Relaxed structures from a DFT study of Mn substituting for Ru at the coincidence interface of RuAl(110) with Ta-terminated WC-type TaN(0001)

They can include metastable forms and reference structures, such as a clean host or a free molecule. Learned potentials proposed many of the starting structures, and made any amorphous part.

A periodic cell (Al72MnN60Ru71Ta80, net moment 3.2 μB), relaxed in r2SCAN with the first 64 atoms held:
284
Lattice="5.9655 8.4365 0 -11.931 8.4365 0 0.6049 -0.4314 24.0188" pbc="T T T"
Ru -0.198 3.877 0.05
Ru 2.674 3.873 0.046
Ru -9.371 7.977 0.029
Ru 2.785 8.096 0.05
Ru 5.657 8.091 0.046
Ru -6.388 12.195 0.029
Ru -3.021 3.96 0.136
Ru -6.536 7.944 0.085
Ru -0.039 8.178 0.136
Ru -3.553 12.163 0.085
Al -7.869 5.762 0.229
Al -4.887 9.981 0.229
Al 1.196 1.733 0.281
Al -4.742 5.963 0.293
Al 4.179 5.951 0.281
Al -1.648 6.105 0.28
Al -1.759 10.181 0.293
Al 1.334 10.323 0.28
Al -1.744 1.773 0.514
Al 1.239 5.992 0.514
Al -7.832 10.123 0.498
Al -4.849 14.341 0.498
N -7.121 5.087 20.329
N -4.138 9.305 20.329
N 0.288 2.91 20.411
N 2.993 4.179 20.408
N -2.124 4.574 20.388
N 0.577 5.854 20.417
N -4.454 6.329 20.361
N -9.497 6.762 20.38
N 3.271 7.128 20.411
N -1.829 7.568 20.38
N -6.803 8.029 20.374
N 5.976 8.397 20.408
N 0.858 8.792 20.388
N -9.223 9.69 20.395
N 3.56 10.072 20.417
N -1.472 10.547 20.361
N -6.514 10.981 20.38
N 1.154 11.786 20.38
N -3.82 12.247 20.374
N -6.24 13.908 20.395
Ta -5.48 4.962 21.841
Ta -7.744 6.663 21.811
Ta -5.074 7.925 21.828
Ta -2.498 9.18 21.841
Ta -4.761 10.881 21.811
Ta -2.091 12.143 21.828
Ta -0.699 1.495 21.908
Ta 2.005 2.802 21.868
Ta -3.192 3.158 21.86
Ta -0.463 4.375 21.855
Ta 2.284 5.713 21.908
Ta -2.798 6.119 21.855
Ta 4.987 7.02 21.868
Ta -0.21 7.376 21.86
Ta -10.173 8.265 21.854
Ta 2.52 8.593 21.855
Ta -7.499 9.578 21.879
Ta 0.185 10.337 21.855
Ta -7.19 12.484 21.854
Ta -4.517 13.796 21.879
Ru -2.602 7.623 24.012
Ru 0.381 11.841 24.012
Al -4.736 3.883 2.289
Ru -6.28 5.93 2.283
Ru -3.239 5.974 2.321
Al -10.768 8.017 2.317
Al -4.778 8.023 2.261
Al -1.74 8.104 2.272
Ru -6.261 10.12 2.336
Ru -3.297 10.151 2.282
Ru -0.255 10.198 2.32
Al -7.77 12.236 2.336
Al -1.793 12.242 2.272
Ru -3.279 14.336 2.335
Ru -0.243 1.742 2.41
Al -1.719 3.863 2.389
Al 1.215 3.881 2.356
Ru -0.285 5.989 2.385
Ru 2.74 5.96 2.41
Al -7.811 8.03 2.354
Al 1.265 8.083 2.389
Al 4.197 8.097 2.357
Ru -9.308 10.165 2.39
Ru 2.697 10.206 2.386
Al -4.83 12.248 2.367
Ru -6.324 14.377 2.392
Al -4.764 5.947 4.441
Ru -9.283 8.046 4.4
Ru -6.248 8.037 4.401
Ru -3.244 8.055 4.376
Al -1.775 10.17 4.434
Ru -6.275 12.255 4.443
Ru -3.266 12.256 4.415
Ru -0.282 12.28 4.416
Al -1.771 1.747 4.513
Al 1.193 1.746 4.54
Ru 2.699 3.844 4.461
Ru -3.266 3.853 4.452
Ru -0.283 3.86 4.476
Al -7.745 5.933 4.452
Al -1.773 5.958 4.503
Al 1.213 5.964 4.513
Al 4.181 5.956 4.54
Ru -0.278 8.071 4.452
Ru 2.7 8.078 4.48
Ru 5.678 8.062 4.461
Al -7.747 10.148 4.464
Al -4.763 10.149 4.456
Al 1.204 10.183 4.503
Al -4.769 14.36 4.465
Al -7.815 8.043 6.389
Al -4.694 8.042 6.433
Al -1.78 8.046 6.545
Al -4.77 12.25 6.497
Al -1.77 12.27 6.529
Ru -0.29 1.747 6.621
Al -4.77 3.84 6.551
Al -1.776 3.85 6.599
Al 1.205 3.854 6.566
Ru -3.271 5.934 6.585
Ru -6.265 6.003 6.618
Ru -0.279 5.962 6.625
Ru 2.693 5.969 6.621
Al -10.705 8.069 6.553
Al 1.201 8.072 6.606
Al 4.191 8.074 6.572
Ru -6.259 10.078 6.629
Ru -9.213 10.181 6.583
Ru -3.269 10.152 6.554
Ru -0.293 10.159 6.588
Ru 2.7 10.182 6.623
Al -7.728 12.281 6.559
Ru -6.23 14.396 6.585
Ru -3.273 14.366 6.564
Mn -6.335 8.045 8.51
Ru -9.067 8.056 8.634
Al -1.851 10.129 8.648
Ru -6.198 12.281 8.64
Ru -3.322 12.259 8.633
Al 1.285 1.753 8.661
Ru -3.282 3.809 8.739
Ru -0.256 3.87 8.726
Ru 2.693 3.903 8.675
Al -7.787 5.842 8.688
Al -4.784 5.854 8.656
Al -1.797 5.919 8.744
Al 4.261 5.981 8.666
Ru -3.347 8.006 8.659
Ru -0.328 8.05 8.742
Ru 2.729 8.09 8.728
Ru 5.71 8.096 8.671
Al 1.19 10.129 8.746
Al -4.742 10.174 8.684
Al -7.76 10.273 8.703
Ru -0.289 12.218 8.678
Al -4.726 14.422 8.686
Al -1.742 1.764 8.761
Al 1.217 6.005 8.763
Al -4.839 8.012 10.531
Al -10.644 8.103 10.513
Al -1.843 12.226 10.528
Al -7.699 12.34 10.536
Al -1.755 3.854 10.744
Al 1.216 8.08 10.74
Al -4.868 3.645 10.785
Al 1.334 4.006 10.775
Al -1.913 7.875 10.773
Al -7.743 8.063 10.803
Al 4.34 8.215 10.766
Al -4.748 12.281 10.75
Ru -0.023 1.848 10.913
Ru -3.54 5.836 10.926
Ru 2.949 6.087 10.92
Ru -0.564 10.053 10.928
Ru -6.357 5.885 10.958
Ru -0.234 5.953 11.041
Ru -3.398 10.082 10.982
Ru -9.128 10.215 10.992
Ru -6.257 10.183 10.96
Ru 2.768 10.157 11.044
Ru -6.143 14.429 10.99
Ru -3.266 14.413 10.979
Ta -10.244 8.253 13.147
Ta -0.807 1.47 13.206
Ta 1.921 2.695 13.211
Ta -3.094 3.269 13.209
Ta -0.414 4.425 13.207
Ta -5.368 4.973 13.213
Ta 2.177 5.687 13.212
Ta -2.688 6.228 13.209
Ta -7.789 6.582 13.19
Ta 4.902 6.91 13.21
Ta -0.111 7.482 13.209
Ta -5.127 7.892 13.153
Ta 2.569 8.643 13.204
Ta -2.381 9.187 13.221
Ta -7.542 9.563 13.188
Ta 0.293 10.446 13.207
Ta -4.81 10.802 13.183
Ta -2.144 12.101 13.158
Ta -7.269 12.475 13.155
Ta -4.56 13.776 13.18
N -6.841 8.013 14.644
N 5.944 8.387 14.648
N -4.131 9.296 14.649
N -9.258 9.668 14.65
N -6.553 10.94 14.642
N -3.858 12.229 14.642
N -3.569 15.157 14.639
N 0.258 2.883 14.679
N -4.738 3.392 14.707
N 2.96 4.17 14.654
N -2.072 4.63 14.691
N -7.114 5.076 14.651
N 0.553 5.87 14.683
N -4.421 6.339 14.653
N 3.241 7.101 14.68
N -1.755 7.608 14.709
N 0.912 8.848 14.69
N 3.536 10.088 14.681
N -1.437 10.555 14.657
N -6.275 13.887 14.65
Ta -0.709 1.502 16.097
Ta 1.977 2.775 16.089
Ta -3.074 3.216 16.1
Ta -0.402 4.462 16.101
Ta -5.446 4.925 16.085
Ta 2.274 5.72 16.099
Ta -2.764 6.182 16.093
Ta -7.839 6.608 16.067
Ta 4.961 6.994 16.088
Ta -0.091 7.435 16.101
Ta -5.147 7.88 16.057
Ta -10.246 8.265 16.062
Ta 2.581 8.68 16.099
Ta -2.464 9.143 16.087
Ta -7.551 9.546 16.073
Ta 0.219 10.401 16.093
Ta -4.857 10.826 16.066
Ta -2.164 12.098 16.058
Ta -7.263 12.484 16.065
Ta -4.568 13.764 16.071
N 0.292 2.91 17.541
N 2.983 4.186 17.534
N -2.086 4.613 17.537
N -7.143 5.061 17.505
N 0.595 5.868 17.543
N -4.459 6.329 17.515
N 3.275 7.129 17.541
N -1.781 7.579 17.531
N -6.84 8.017 17.508
N 5.966 8.404 17.532
N 0.897 8.831 17.537
N -4.161 9.279 17.505
N -9.239 9.677 17.522
N 3.578 10.086 17.542
N -1.476 10.547 17.515
N -6.554 10.956 17.512
N 1.202 11.797 17.53
N -3.858 12.235 17.507
N -6.256 13.895 17.522
N -3.572 15.174 17.512
Ta -7.832 6.616 18.941
Ta -5.146 7.881 18.943
Ta -4.85 10.834 18.94
Ta -2.163 12.099 18.943
Ta -0.702 1.506 18.996
Ta 1.99 2.781 18.976
Ta -3.089 3.194 18.977
Ta -0.406 4.46 18.982
Ta -5.452 4.919 18.953
Ta 2.281 5.724 18.996
Ta -2.781 6.162 18.966
Ta 4.974 7 18.976
Ta -0.107 7.412 18.977
Ta -10.23 8.283 18.964
Ta 2.577 8.678 18.982
Ta -2.469 9.137 18.954
Ta -7.536 9.562 18.969
Ta 0.202 10.38 18.966
Ta -7.247 12.502 18.965
Ta -4.553 13.78 18.968

A periodic cell (Al72MnN60Ru71Ta80, net moment 3.3 μB), relaxed in r2SCAN with the first 64 atoms held:
284
Lattice="5.9655 8.4365 0 -11.931 8.4365 0 0.6049 -0.4314 24.0188" pbc="T T T"
Ru -0.198 3.877 0.05
Ru 2.674 3.873 0.046
Ru -9.371 7.977 0.029
Ru 2.785 8.096 0.05
Ru 5.657 8.091 0.046
Ru -6.388 12.195 0.029
Ru -3.021 3.96 0.136
Ru -6.536 7.944 0.085
Ru -0.039 8.178 0.136
Ru -3.553 12.163 0.085
Al -7.869 5.762 0.229
Al -4.887 9.981 0.229
Al 1.196 1.733 0.281
Al -4.742 5.963 0.293
Al 4.179 5.951 0.281
Al -1.648 6.105 0.28
Al -1.759 10.181 0.293
Al 1.334 10.323 0.28
Al -1.744 1.773 0.514
Al 1.239 5.992 0.514
Al -7.832 10.123 0.498
Al -4.849 14.341 0.498
N -7.121 5.087 20.329
N -4.138 9.305 20.329
N 0.288 2.91 20.411
N 2.993 4.179 20.408
N -2.124 4.574 20.388
N 0.577 5.854 20.417
N -4.454 6.329 20.361
N -9.497 6.762 20.38
N 3.271 7.128 20.411
N -1.829 7.568 20.38
N -6.803 8.029 20.374
N 5.976 8.397 20.408
N 0.858 8.792 20.388
N -9.223 9.69 20.395
N 3.56 10.072 20.417
N -1.472 10.547 20.361
N -6.514 10.981 20.38
N 1.154 11.786 20.38
N -3.82 12.247 20.374
N -6.24 13.908 20.395
Ta -5.48 4.962 21.841
Ta -7.744 6.663 21.811
Ta -5.074 7.925 21.828
Ta -2.498 9.18 21.841
Ta -4.761 10.881 21.811
Ta -2.091 12.143 21.828
Ta -0.699 1.495 21.908
Ta 2.005 2.802 21.868
Ta -3.192 3.158 21.86
Ta -0.463 4.375 21.855
Ta 2.284 5.713 21.908
Ta -2.798 6.119 21.855
Ta 4.987 7.02 21.868
Ta -0.21 7.376 21.86
Ta -10.173 8.265 21.854
Ta 2.52 8.593 21.855
Ta -7.499 9.578 21.879
Ta 0.185 10.337 21.855
Ta -7.19 12.484 21.854
Ta -4.517 13.796 21.879
Ru -2.602 7.623 24.012
Ru 0.381 11.841 24.012
Al -4.74 3.884 2.292
Ru -6.283 5.934 2.282
Ru -3.243 5.971 2.32
Al -10.757 8.017 2.333
Al -7.836 8.028 2.344
Al -4.771 8.024 2.262
Al -1.762 8.102 2.282
Ru -6.264 10.117 2.336
Ru -3.299 10.155 2.281
Ru -0.258 10.193 2.319
Al -7.771 12.235 2.333
Al -1.792 12.242 2.272
Ru -3.284 14.33 2.336
Ru -0.244 1.74 2.41
Al -1.72 3.865 2.392
Al 1.207 3.882 2.356
Ru -0.289 5.991 2.385
Ru 2.741 5.957 2.409
Al 1.283 8.085 2.37
Al 4.194 8.1 2.356
Ru -9.312 10.166 2.389
Ru 2.698 10.215 2.386
Al -4.835 12.247 2.363
Ru -6.326 14.383 2.391
Al -7.756 5.927 4.449
Al -4.766 5.948 4.442
Ru -9.267 8.046 4.435
Ru -6.278 8.038 4.374
Ru -3.272 8.055 4.401
Ru -0.26 8.073 4.411
Al -1.784 10.16 4.437
Ru -3.273 12.249 4.416
Ru -6.278 12.265 4.437
Ru -0.289 12.274 4.413
Al 1.189 1.743 4.539
Al -1.777 1.752 4.514
Ru 2.692 3.845 4.456
Ru -3.268 3.863 4.458
Ru -0.29 3.862 4.482
Al -1.785 5.968 4.51
Al 1.21 5.961 4.514
Al 4.174 5.959 4.539
Ru 2.698 8.08 4.48
Ru 5.674 8.063 4.46
Al -4.767 10.149 4.454
Al -7.757 10.155 4.461
Al 1.207 10.191 4.503
Al -4.769 14.367 4.464
Al -4.841 8.044 6.429
Al -1.71 8.063 6.446
Al -7.752 8.046 6.487
Al -4.764 12.253 6.496
Al -1.798 12.251 6.527
Ru -0.301 1.755 6.621
Al -4.755 3.849 6.551
Al -1.797 3.868 6.609
Al 1.202 3.856 6.565
Ru -6.273 5.926 6.554
Ru -0.285 5.96 6.626
Ru 2.684 5.974 6.622
Al -10.723 8.073 6.557
Al 1.188 8.075 6.598
Al 4.181 8.075 6.572
Ru -3.286 10.082 6.609
Ru -9.221 10.178 6.58
Ru -6.267 10.159 6.562
Ru -0.292 10.17 6.584
Ru 2.696 10.184 6.627
Al -7.745 12.293 6.55
Ru -6.236 14.396 6.582
Ru -3.28 14.371 6.564
Ru -3.275 6.026 6.668
Ru -6.252 8.046 8.614
Mn -3.262 8.008 8.558
Ru -9.175 8.055 8.635
Al -1.816 10.202 8.649
Ru -6.219 12.294 8.632
Ru -3.334 12.267 8.632
Al 1.276 1.738 8.661
Ru -3.305 3.831 8.748
Ru -0.252 3.841 8.729
Ru 2.693 3.879 8.668
Al -7.762 5.912 8.672
Al -4.878 5.87 8.665
Al 4.24 5.979 8.664
Ru -0.42 8.05 8.732
Ru 2.699 8.088 8.727
Ru 5.677 8.096 8.673
Al 1.174 10.131 8.748
Al -7.728 10.199 8.686
Al -4.823 10.187 8.683
Ru -0.3 12.227 8.673
Al -4.744 14.422 8.687
Al -1.772 1.767 8.762
Al -1.747 5.852 8.771
Al 1.204 5.994 8.76
Al -4.845 8.013 10.528
Al -10.684 8.095 10.531
Al -1.859 12.244 10.521
Al -7.714 12.322 10.533
Al -1.766 3.842 10.747
Al -7.728 8.059 10.732
Al 1.187 8.079 10.73
Al -4.756 12.278 10.744
Al -4.883 3.656 10.791
Al 1.34 3.993 10.771
Al -1.884 7.864 10.834
Al 4.313 8.215 10.767
Ru -0.036 1.848 10.916
Ru -3.535 5.867 10.906
Ru 2.933 6.081 10.914
Ru -3.403 10.05 10.95
Ru -0.58 10.063 10.934
Ru -6.372 5.868 10.985
Ru -0.234 5.933 11.038
Ru -9.14 10.195 10.991
Ru -6.265 10.202 10.977
Ru 2.743 10.16 11.043
Ru -6.162 14.416 10.991
Ru -3.279 14.418 10.979
Ta -0.803 1.464 13.211
Ta 1.922 2.69 13.211
Ta -3.091 3.259 13.215
Ta -0.414 4.42 13.207
Ta -5.354 4.973 13.223
Ta 2.178 5.683 13.211
Ta -2.683 6.221 13.21
Ta -7.787 6.587 13.18
Ta 4.903 6.908 13.209
Ta -0.111 7.483 13.215
Ta -5.106 7.895 13.153
Ta -10.246 8.251 13.153
Ta 2.567 8.639 13.202
Ta -2.372 9.192 13.227
Ta -7.542 9.56 13.175
Ta 0.298 10.446 13.211
Ta -4.799 10.803 13.18
Ta -2.129 12.113 13.153
Ta -7.262 12.47 13.152
Ta -4.559 13.775 13.177
N -7.108 5.079 14.648
N -6.833 8.013 14.637
N -4.124 9.299 14.65
N -9.255 9.666 14.648
N -6.547 10.938 14.637
N -3.852 12.231 14.639
N -6.273 13.885 14.648
N -3.567 15.156 14.638
N 0.261 2.88 14.68
N -4.734 3.39 14.712
N 2.964 4.167 14.653
N -2.068 4.627 14.694
N 0.555 5.867 14.685
N -4.414 6.339 14.658
N 3.242 7.099 14.679
N -1.753 7.608 14.71
N 5.946 8.386 14.652
N 0.914 8.846 14.692
N 3.538 10.086 14.684
N -1.43 10.559 14.657
Ta -0.706 1.5 16.099
Ta 1.981 2.774 16.088
Ta -3.071 3.215 16.103
Ta -0.399 4.46 16.102
Ta -5.443 4.926 16.087
Ta 2.276 5.718 16.099
Ta -2.761 6.182 16.095
Ta -7.836 6.608 16.064
Ta 4.963 6.992 16.087
Ta -0.088 7.433 16.103
Ta -5.143 7.881 16.056
Ta -10.243 8.264 16.063
Ta 2.583 8.678 16.1
Ta -2.46 9.144 16.088
Ta -7.547 9.545 16.069
Ta 0.222 10.4 16.095
Ta -4.853 10.827 16.064
Ta -2.161 12.099 16.056
Ta -7.26 12.482 16.063
Ta -4.565 13.763 16.07
N 0.294 2.909 17.542
N 2.986 4.184 17.533
N -2.084 4.612 17.539
N -7.141 5.061 17.504
N 0.597 5.866 17.544
N -4.457 6.329 17.516
N 3.277 7.128 17.541
N -1.779 7.578 17.532
N -6.838 8.017 17.505
N 5.968 8.403 17.533
N 0.899 8.83 17.538
N -4.159 9.279 17.505
N -9.237 9.676 17.521
N 3.58 10.084 17.543
N -1.474 10.547 17.516
N -6.552 10.955 17.511
N 1.203 11.797 17.532
N -3.856 12.236 17.506
N -6.254 13.894 17.521
N -3.569 15.174 17.511
Ta -7.831 6.616 18.939
Ta -5.145 7.881 18.943
Ta -4.849 10.834 18.94
Ta -2.162 12.099 18.943
Ta -0.701 1.505 18.996
Ta 1.992 2.781 18.976
Ta -3.088 3.194 18.978
Ta -0.405 4.459 18.983
Ta -5.451 4.919 18.954
Ta 2.282 5.723 18.996
Ta -2.78 6.162 18.967
Ta 4.975 6.999 18.976
Ta -0.106 7.412 18.978
Ta -10.228 8.283 18.964
Ta 2.578 8.677 18.983
Ta -2.468 9.137 18.954
Ta -7.535 9.562 18.968
Ta 0.203 10.38 18.967
Ta -7.246 12.501 18.964
Ta -4.552 13.78 18.968

A periodic cell (Al72MnN60Ru71Ta80, net moment 3.2 μB), relaxed in r2SCAN with the first 64 atoms held:
284
Lattice="5.9655 8.4365 0 -11.931 8.4365 0 0.6049 -0.4314 24.0188" pbc="T T T"
Ru -0.198 3.877 0.05
Ru 2.674 3.873 0.046
Ru -9.371 7.977 0.029
Ru 2.785 8.096 0.05
Ru 5.657 8.091 0.046
Ru -6.388 12.195 0.029
Ru -3.021 3.96 0.136
Ru -6.536 7.944 0.085
Ru -0.039 8.178 0.136
Ru -3.553 12.163 0.085
Al -7.869 5.762 0.229
Al -4.887 9.981 0.229
Al 1.196 1.733 0.281
Al -4.742 5.963 0.293
Al 4.179 5.951 0.281
Al -1.648 6.105 0.28
Al -1.759 10.181 0.293
Al 1.334 10.323 0.28
Al -1.744 1.773 0.514
Al 1.239 5.992 0.514
Al -7.832 10.123 0.498
Al -4.849 14.341 0.498
N -7.121 5.087 20.329
N -4.138 9.305 20.329
N 0.288 2.91 20.411
N 2.993 4.179 20.408
N -2.124 4.574 20.388
N 0.577 5.854 20.417
N -4.454 6.329 20.361
N -9.497 6.762 20.38
N 3.271 7.128 20.411
N -1.829 7.568 20.38
N -6.803 8.029 20.374
N 5.976 8.397 20.408
N 0.858 8.792 20.388
N -9.223 9.69 20.395
N 3.56 10.072 20.417
N -1.472 10.547 20.361
N -6.514 10.981 20.38
N 1.154 11.786 20.38
N -3.82 12.247 20.374
N -6.24 13.908 20.395
Ta -5.48 4.962 21.841
Ta -7.744 6.663 21.811
Ta -5.074 7.925 21.828
Ta -2.498 9.18 21.841
Ta -4.761 10.881 21.811
Ta -2.091 12.143 21.828
Ta -0.699 1.495 21.908
Ta 2.005 2.802 21.868
Ta -3.192 3.158 21.86
Ta -0.463 4.375 21.855
Ta 2.284 5.713 21.908
Ta -2.798 6.119 21.855
Ta 4.987 7.02 21.868
Ta -0.21 7.376 21.86
Ta -10.173 8.265 21.854
Ta 2.52 8.593 21.855
Ta -7.499 9.578 21.879
Ta 0.185 10.337 21.855
Ta -7.19 12.484 21.854
Ta -4.517 13.796 21.879
Ru -2.602 7.623 24.012
Ru 0.381 11.841 24.012
Al -4.739 3.881 2.288
Al 1.213 3.879 2.35
Ru -6.282 5.931 2.283
Ru -3.244 5.975 2.319
Al -10.756 8.017 2.337
Al -4.778 8.022 2.268
Al -1.754 8.1 2.289
Ru -6.262 10.117 2.336
Ru -3.297 10.149 2.281
Ru -0.259 10.193 2.32
Al -7.776 12.235 2.329
Al -4.821 12.248 2.347
Al -1.794 12.242 2.268
Ru -3.279 14.339 2.336
Ru -0.244 1.739 2.41
Al -1.732 3.863 2.374
Ru -0.289 5.989 2.385
Ru 2.739 5.96 2.411
Al -7.816 8.032 2.362
Al 1.262 8.08 2.391
Al 4.194 8.097 2.36
Ru -9.309 10.161 2.39
Ru 2.693 10.203 2.386
Ru -6.326 14.38 2.391
Ru -0.311 3.857 4.446
Al -7.75 5.933 4.449
Al -4.768 5.944 4.433
Ru -6.255 8.037 4.412
Ru -9.257 8.051 4.441
Ru -3.272 8.052 4.407
Al -4.764 10.147 4.447
Al -1.783 10.159 4.433
Ru -6.257 12.264 4.405
Ru -3.265 12.255 4.41
Ru -0.288 12.27 4.412
Al -1.782 1.737 4.513
Al 1.192 1.738 4.542
Ru 2.691 3.841 4.452
Ru -3.273 3.851 4.451
Al -1.786 5.965 4.504
Al 1.207 5.957 4.519
Al 4.17 5.955 4.547
Ru -0.284 8.069 4.453
Ru 2.691 8.068 4.488
Ru 5.675 8.059 4.461
Al -7.753 10.154 4.468
Al 1.202 10.177 4.505
Al -4.764 14.374 4.463
Al 1.127 3.843 6.476
Al -4.766 8.038 6.524
Al -1.787 8.044 6.546
Al -7.756 8.058 6.497
Al -7.674 12.281 6.464
Al -4.768 12.263 6.487
Al -1.788 12.257 6.532
Ru -0.306 1.74 6.618
Al -4.767 3.823 6.553
Al -1.784 3.849 6.599
Ru -6.267 5.928 6.552
Ru -3.286 5.933 6.59
Ru -0.291 5.962 6.626
Al -10.715 8.077 6.554
Al 1.202 8.057 6.609
Al 4.174 8.053 6.571
Ru -6.253 10.148 6.561
Ru -3.283 10.147 6.551
Ru -9.222 10.244 6.639
Ru -0.3 10.152 6.588
Ru 2.696 10.173 6.628
Ru -6.23 14.395 6.581
Ru -3.273 14.374 6.564
Ru 2.681 5.882 6.696
Mn 2.677 3.881 8.557
Al -4.83 5.907 8.648
Ru -9.19 8.048 8.638
Ru -6.304 8.021 8.625
Al -1.867 10.149 8.644
Ru -6.278 12.268 8.622
Ru -3.351 12.261 8.631
Al 1.232 1.692 8.67
Ru -3.285 3.832 8.744
Ru -0.171 3.87 8.716
Al -7.766 5.897 8.673
Al -1.783 5.916 8.747
Al 4.288 6.018 8.679
Ru -3.278 8.002 8.668
Ru -0.334 8.079 8.746
Ru 2.719 8.092 8.73
Ru 5.681 8.093 8.672
Al -7.692 10.134 8.695
Al -4.783 10.121 8.671
Al 1.192 10.143 8.748
Ru -0.298 12.222 8.674
Al -4.75 14.407 8.687
Al -1.752 1.779 8.765
Al 1.169 6.061 8.779
Al -4.835 8.006 10.515
Al -10.691 8.083 10.538
Al -1.867 12.233 10.514
Al -7.71 12.305 10.547
Al -1.742 3.854 10.733
Al -7.739 8.053 10.742
Al 1.213 8.088 10.747
Al -4.775 12.274 10.734
Al -4.882 3.648 10.787
Al 1.308 3.991 10.806
Al -1.91 7.871 10.79
Al 4.306 8.198 10.767
Ru -0.039 1.841 10.914
Ru -3.548 5.832 10.93
Ru 2.917 6.026 10.882
Ru -0.579 10.062 10.933
Ru -6.383 5.858 10.99
Ru -0.227 5.951 11.04
Ru -3.407 10.084 10.991
Ru -9.145 10.215 10.959
Ru -6.269 10.188 10.975
Ru 2.764 10.16 11.046
Ru -6.175 14.409 10.986
Ru -3.289 14.412 10.98
Ta -5.109 7.898 13.15
Ta -0.802 1.469 13.214
Ta 1.926 2.692 13.212
Ta -3.088 3.268 13.209
Ta -0.411 4.426 13.211
Ta -5.354 4.972 13.221
Ta 2.183 5.693 13.208
Ta -2.684 6.228 13.209
Ta -7.786 6.587 13.18
Ta 4.907 6.913 13.211
Ta -0.109 7.484 13.212
Ta -10.248 8.254 13.156
Ta 2.571 8.651 13.211
Ta -2.373 9.192 13.223
Ta -7.543 9.563 13.176
Ta 0.298 10.445 13.208
Ta -4.803 10.805 13.181
Ta -2.125 12.115 13.151
Ta -7.264 12.473 13.156
Ta -4.56 13.78 13.177
N -7.107 5.082 14.648
N -6.834 8.016 14.637
N -4.125 9.301 14.648
N -9.255 9.668 14.649
N -6.55 10.94 14.638
N -3.851 12.233 14.638
N -6.274 13.886 14.648
N -3.567 15.157 14.638
N 0.262 2.884 14.68
N -4.733 3.392 14.71
N 2.961 4.171 14.653
N -2.068 4.63 14.693
N 0.556 5.871 14.683
N -4.414 6.342 14.655
N 3.244 7.102 14.681
N -1.751 7.611 14.711
N 5.946 8.389 14.655
N 0.915 8.849 14.694
N 3.539 10.09 14.685
N -1.431 10.56 14.656
Ta -0.706 1.503 16.1
Ta 1.98 2.776 16.088
Ta -3.07 3.218 16.102
Ta -0.399 4.462 16.102
Ta -5.443 4.927 16.086
Ta 2.277 5.721 16.098
Ta -2.761 6.184 16.094
Ta -7.836 6.61 16.064
Ta 4.963 6.994 16.089
Ta -0.088 7.436 16.102
Ta -5.144 7.882 16.055
Ta -10.243 8.265 16.064
Ta 2.584 8.681 16.102
Ta -2.46 9.146 16.087
Ta -7.548 9.546 16.069
Ta 0.222 10.403 16.094
Ta -4.854 10.828 16.064
Ta -2.161 12.101 16.055
Ta -7.261 12.484 16.064
Ta -4.565 13.764 16.07
N 0.294 2.911 17.542
N 2.985 4.186 17.533
N -2.084 4.614 17.538
N -7.141 5.062 17.504
N 0.597 5.868 17.543
N -4.457 6.33 17.515
N -9.535 6.738 17.511
N 3.277 7.129 17.542
N -1.779 7.58 17.532
N -6.838 8.018 17.505
N 5.968 8.404 17.534
N 0.899 8.832 17.538
N -4.159 9.281 17.504
N -9.237 9.677 17.522
N 3.58 10.086 17.544
N -1.474 10.549 17.515
N -6.552 10.957 17.511
N 1.204 11.798 17.532
N -3.856 12.237 17.506
N -6.254 13.895 17.522
Ta -7.831 6.616 18.939
Ta -5.145 7.881 18.942
Ta -4.848 10.835 18.94
Ta -2.162 12.1 18.942
Ta -0.701 1.506 18.997
Ta 1.992 2.782 18.976
Ta -3.088 3.195 18.978
Ta -0.405 4.46 18.983
Ta -5.451 4.92 18.954
Ta 2.282 5.724 18.996
Ta -2.78 6.163 18.966
Ta 4.975 7 18.976
Ta -0.106 7.413 18.978
Ta -10.228 8.283 18.965
Ta 2.578 8.678 18.983
Ta -2.468 9.138 18.954
Ta -7.534 9.562 18.968
Ta 0.203 10.381 18.967
Ta -7.246 12.502 18.964
Ta -4.552 13.78 18.968
